{"compound": "w-BN", "space_group": "P63mc", "method": "r2SCAN", "nearest neighbours (B–N) [Å]": 1.56}
{"compound": "FeCrF₆", "space_group": "R3̄", "system": "300 K", "method": "r²SCAN+U", "lattice thermal conductivity within one 100 nm grain (a) [W/(m K)]": 6.7, "lattice thermal conductivity within one 100 nm grain (b) [W/(m K)]": 6.7, "lattice thermal conductivity within one 100 nm grain (c) [W/(m K)]": 9.4}
{"compound": "Sr2InGaO5", "space_group": "Cmc21", "method": "r2SCAN", "rms displacement at 298 K (Sr, a) [Å]": 0.071, "rms displacement at 298 K (Sr, b) [Å]": 0.074, "rms displacement at 298 K (Sr, c) [Å]": 0.091, "rms displacement at 298 K (In, a) [Å]": 0.059, "rms displacement at 298 K (In, b) [Å]": 0.074, "rms displacement at 298 K (In, c) [Å]": 0.070}
{"compound": "L10 PdZn", "space_group": "P4/mmm", "method": "r2SCAN", "highest phonon frequency [cm-1]": 228, "mean phonon frequency [cm-1]": 146, "Debye temperature of the mean phonon frequency [K]": 280, "widest phonon gap [cm-1]": 0, "zero point energy [meV/atom]": 27.1, "isochoric specific heat at 298 K [J/(g K)]": 0.278}
{"compound": "Sb₂OSe₂", "space_group": "C2/m", "method": "r²SCAN+rVV10", "computed least direct gap with spin-orbit coupling [eV]": 1.11}
{"compound": "La₃CuSiSe₇", "space_group": "P6₃", "system": "p-type carriers", "method": "r²SCAN with spin–orbit coupling", "Seebeck coefficient at 900 K (doping 1e+18 per cm³) [μV/K]": 698, "Seebeck coefficient at 900 K (doping 1e+19 per cm³) [μV/K]": 500, "Seebeck coefficient at 900 K (doping 1e+20 per cm³) [μV/K]": 304, "Seebeck coefficient at 900 K (doping 1e+21 per cm³) [μV/K]": 118}
{"compound": "K₃B₆O₁₀Br", "space_group": "R3m", "method": "r2SCAN", "nearest neighbours (B–O) [Å]": 1.36, "nearest neighbours (K–O) [Å]": 2.79, "nearest neighbours (K–Br) [Å]": 3.31}
{"compound": "arsenopyrite-type RuSbTe", "space_group": "P2₁/c", "system": "p-type carriers", "method": "r²SCAN with spin–orbit coupling", "remark": "The undoped crystal's own electrons and holes change the coefficient by 10 μV/K or more up to 10¹⁸ per cm³ at 600 K and up to 10¹⁹ at 900 K, and the second set's often at heavier doping and lower temperature too. Those values hang on the gap, and on giving electrons and holes the same relaxation time. r2SCAN usually makes a gap too narrow. HSE06 gives these bands a gap of 1.05 eV", "Seebeck coefficient at 300 K (doping 1e+18 per cm³) [μV/K]": 546, "Seebeck coefficient at 300 K (doping 1e+19 per cm³) [μV/K]": 349, "Seebeck coefficient at 300 K (doping 1e+20 per cm³) [μV/K]": 162, "Seebeck coefficient at 300 K (doping 1e+21 per cm³) [μV/K]": 65}
{"compound": "CuCrGeS₄", "space_group": "Imma", "method": "r2SCAN", "rms displacement along one axis at 0 K (Cu) [Å]": 0.048, "rms displacement along one axis at 0 K (Cr) [Å]": 0.040, "rms displacement along one axis at 0 K (Ge) [Å]": 0.041, "rms displacement along one axis at 0 K (S) [Å]": 0.047}
{"compound": "ordered IrGa₀.₅Al₀.₅", "space_group": "P4/mmm", "method": "PBEsol with spin–orbit coupling", "plasma energy [eV]": 4.3, "root mean square Fermi speed [×10⁶ m/s]": 0.63, "states of both spins at Fermi level [per eV per atom]": 0.25, "electron phonon coupling lambda": 0.19, "transport electron phonon coupling": 0.18, "phonon energy below which half of the transport coupling lies [meV]": 11}
{"compound": "BeP2", "space_group": "P21/c", "system": "holes", "method": "r²SCAN with spin–orbit coupling", "highest power factor over relaxation time (300 K) [×10¹⁰ W/(m K² s)]": 11, "highest power factor over relaxation time (600 K) [×10¹⁰ W/(m K² s)]": 23, "highest power factor over relaxation time (900 K) [×10¹⁰ W/(m K² s)]": 35}
{"compound": "Sr2FeF7", "space_group": "P21/c", "system": "at 300 K", "method": "r²SCAN+U", "lattice thermal conductivity within one 100 nm grain (a) [W/(m K)]": 1.5, "lattice thermal conductivity within one 100 nm grain (b) [W/(m K)]": 1.4, "lattice thermal conductivity within one 100 nm grain (c) [W/(m K)]": 1.5}
{"compound": "KNdTe₄", "space_group": "P4/nbm", "system": "300 K", "method": "r²SCAN+rVV10", "frequency below which heat is carried in 100 nm grains (50%) [cm-1]": 40, "frequency below which heat is carried in 100 nm grains (90%) [cm-1]": 85}
{"compound": "AgAuF₆", "space_group": "P312", "method": "r2SCAN", "largest longitudinal e [C/m²]": 0.08, "largest longitudinal d [pC/N]": 9.9, "largest shear d [pC/N]": 21.5, "size of hydrostatic d [pC/N]": 0.0, "largest longitudinal g [mV m/N]": 104, "largest thickness coupling k2 [%]": 0.1}
{"compound": "BeSiSb2", "space_group": "I-42d", "system": "electrons", "method": "r²SCAN with spin–orbit coupling", "remark": "The undoped crystal's own electrons and holes change the coefficient by 10 μV/K or more up to 10¹⁸ per cm³ at 600 K and up to 10¹⁹ at 900 K, and the second set's often at heavier doping and lower temperature too. Those values, of which some even have their sign reversed, hang on the gap, and on giving electrons and holes the same relaxation time. r2SCAN usually makes a gap too narrow. HSE06 gives these bands a gap of 0.73 eV", "Seebeck coefficient at 900 K (doping 1e+18 per cm³) [μV/K]": 6, "Seebeck coefficient at 900 K (doping 1e+19 per cm³) [μV/K]": -284, "Seebeck coefficient at 900 K (doping 1e+20 per cm³) [μV/K]": -224, "Seebeck coefficient at 900 K (doping 1e+21 per cm³) [μV/K]": -106}
{"compound": "Mg₂FeTeO₆", "space_group": "P1", "system": "600 K", "method": "r²SCAN+U", "median free path (heat carriers) [nm]": 16, "median speed (heat carriers) [km/s]": 3.5, "median lifetime (heat carriers) [ps]": 3.9}